Computed values

When Cd2SSe (P4/nmm) is calculated with rVV10, the DOS within ~0.4 eV of EF is 0.253 states/eV per atom.